Calculated properties

compound, symmetry, method, mean atomic volume [Å3/atom]
LiZrPtGa, No. 216, HSE, 16